[HSE06 on r2SCAN+rVV10 geometries] wurtzite GaN alloyed with Mg and Ta at 8.33% and 4.17% of the cation sites, respectively, stress-free, one quasi-random Ga42Mg4Ta2N48 cell, lowest unconstrained path found for polarization reversal in 48 formula units: calculated band gap Eg (at the transition state) = 2.8 eV
[HSE06 on r2SCAN+rVV10 geometries] B/Y co-doped zinc-blende AlN (8.33% B and 8.33% Y, as fractions of cation sites), stress-free, one quasi-random Al40B4Y4N48 cell (remark: this method missed its lab check): calculated band gap Eg (counting any defect levels) = 4.0 eV
[HSE06 on r2SCAN+rVV10 geometries] monolayer boron phosphide on a polar monolayer of CuInP2Se6, 2×2 on 1×1 cells, the polar layer strained to fit, the polar layer's dipole towards boron phosphide, which lies on its side with the Cu (remark: not checked against measurements): calculated band gap Eg = 1.3 eV
[HSE06 on r2SCAN+rVV10 geometries] polar orthorhombic HfO2 (space group Pca2_1) with 6.25% of the cations replaced by Al and 3.12% by Mo, stress-free, one quasi-random Hf29Al2MoO64 cell, uniform polarization reversal with the polar and spacer layers swapping roles: calculated band gap Eg (at the transition state) = 3.4 eV
[DFT (r2SCAN)] GaN:Sr,Ge (8.33 and 8.33 cat%, respectively), layered hexagonal structure with the layers fixed flat, stress-free, one quasi-random Ga40Sr4Ge4N48 cell (remark: the same calculation in HSE06 missed its lab check): calculated band gap Eg (counting any defect levels) = 1.3 eV
[hybrid DFT (HSE06)] tetragonal P42/nmc ZrO2 with Zn and Mo substituting 6.25% and 6.25% of the cations, respectively, stress-free, one quasi-random Zr28Zn2Mo2O64 cell (remark: not checked against measurements; the tetragonal cell is distorted, and is tetragonal only on average): calculated band gap Eg (counting any defect levels) = 3.7 eV
[DFT (LDA)] Li/Al co-doped zinc-blende ZnO (25% Li and 25% Al, as fractions of cation sites), stress-free, one quasi-random Zn24Li12Al12O48 cell (remark: the same calculation in HSE06 missed its lab check): calculated band gap Eg (counting any defect levels) = 1.4 eV
[HSE06 on r2SCAN+rVV10 geometries] perovskite PbTiO3, (111) film at +2% biaxial strain, space group Cm (remark: not checked against measurements): calculated band gap Eg = 3.0 eV
[HSE06 on r2SCAN+rVV10 geometries] m-Hf0.5Zr0.5O2 (P21/c) with 3.12% Se on the anion sublattice, stress-free, one quasi-random Hf16Zr16O62Se2 cell (remark: not checked against measurements): calculated band gap Eg (counting any defect levels) = 3.3 eV
[HSE06 on r2SCAN+rVV10 geometries] wurtzite GaN alloyed with Sr and Zr at 4.17% and 4.17% of the cation sites, respectively, stress-free, one quasi-random Ga44Sr2Zr2N48 cell, uniform polarization reversal through the layered hexagonal structure: calculated band gap Eg (at the transition state) = 2.5 eV
[DFT (PBEsol)] Be/Hf co-doped zinc-blende GaN (25% Be and 25% Hf, as fractions of cation sites), stress-free, one quasi-random Ga24Be12Hf12N48 cell (remark: the same calculation in HSE06 missed its lab check): calculated band gap Eg (counting any defect levels) = 2.0 eV
[HSE06 on r2SCAN+rVV10 geometries] layered hexagonal Al0.75Sc0.25N with its layers held flat and As on 4.17% of the anion sites, stress-free, one quasi-random Al36Sc12N46As2 cell (remark: this method missed its lab check): calculated band gap Eg (counting any defect levels) = 2.5 eV
[HSE06 on r2SCAN+rVV10 geometries] NaCl-type AlN with 16.7% Be and 16.7% Zr substitution on the cation sublattice, stress-free, one quasi-random Al32Be8Zr8N48 cell (remark: this method missed its lab check): calculated band gap Eg (counting any defect levels) = 2.9 eV
[HSE06 on r2SCAN+rVV10 geometries] polar orthorhombic ZrO2 (space group Pca2_1) with 6.25% of the cations replaced by Ba and 6.25% by W, stress-free, one quasi-random Zr28Ba2W2O64 cell, uniform polarization reversal with oxygen crossing the cation planes, through Pbcm: calculated band gap Eg (at the transition state) = 3.8 eV
[HSE06 on r2SCAN+rVV10 geometries] polar orthorhombic HfO2 (space group Pca2_1) with 12.5% of the cations replaced by Al and 6.25% by Mo, stress-free, one quasi-random Hf26Al4Mo2O64 cell, uniform polarization reversal through the tetragonal structure (remark: the tetragonal structure is distorted): calculated band gap Eg (at the transition state) = 3.3 eV
[r2SCAN+rVV10] vacancy-compensated Hf-doped Al0.75Sc0.25N in the layered hexagonal phase, kept flat, with 6.25% Hf and 2.08% vacancies per cation site, clamped to the wurtzite phase's (0001) plane at -3% biaxial strain, one quasi-random Al32Sc12Hf3N48 cell (remark: the same calculation in HSE06 missed its lab check): calculated band gap Eg (counting any defect levels) = 2.2 eV
[DFT (LDA)] a bilayer of MoSiGeN4 (N-Ge-N-Mo-N-Si-N from the bottom) on WSi2N4 in AbBcBbA CaAbAaC stacking, sites lettered from the bottom, anions in capitals, strained to a common lattice (remark: not checked against measurements): calculated band gap Eg = 0.9 eV
[DD-PBE0 on r2SCAN+rVV10 geometries] Ruddlesden-Popper Sr4Ti3O10 with 1 Pb for Sr in 2 formula units, stress-free, space group P1 (remark: not checked against measurements): calculated band gap Eg = 2.7 eV
[HSE06 on r2SCAN+rVV10 geometries] Pca2_1 HfO2:Sr with 3.12% Sr on the cation sublattice and 1.56% compensating plus 3.12% uncompensated V_O on the O sublattice, stress-free, one quasi-random Hf31SrO61 cell, uniform polarization reversal through the tetragonal structure: calculated band gap Eg (at the transition state) = 2.5 eV
[HSE06 on r2SCAN+rVV10 geometries] cell of 16 CaO formula units in the NaCl structure with 2 Sr substituting for Ca, one quasi-random cell, stress-free, space group Fmmm (remark: not checked against measurements): calculated band gap Eg = 5.2 eV
[HSE06 on r2SCAN+rVV10 geometries] Ga-doped tetragonal (P42/nmc) ZrO2 with Ga on 12.5% of cation sites and compensating vacancies on 3.12% of O sites, clamped to the polar phase's (111) plane at 0% biaxial strain, in its own lowest orientation, one quasi-random Zr28Ga4O62 cell (remark: not checked against measurements; the tetragonal cell is distorted, and is tetragonal only on average): calculated band gap Eg (counting any defect levels) = 5.4 eV
[HSE06 on r2SCAN+rVV10 geometries] antipolar orthorhombic (Pbca) HfO2 with C on 1.56% of the anion sites and compensating vacancies on 1.56% of the O sites, stress-free, Hf32CO62 cell (remark: not checked against measurements): calculated band gap Eg (counting any defect levels) = 3.4 eV
[r2SCAN+rVV10] P21/c monoclinic phase of Hf0.5Zr0.5O2 with Sc dopants on 12.5% of cation sites and W co-dopants on 6.25%, stress-free, one quasi-random Hf13Zr13Sc4W2O64 cell (remark: not checked against measurements): calculated band gap Eg (counting any defect levels) = 2.8 eV
[HSE06 on r2SCAN+rVV10 geometries] Sc/V-codoped ZrO2 in the antipolar Pbca phase, 9.38 cation% Sc and 9.38 cation% V, stress-free, one quasi-random Zr26Sc3V3O64 cell (remark: not checked against measurements): calculated band gap Eg (counting any defect levels) = 3.2 eV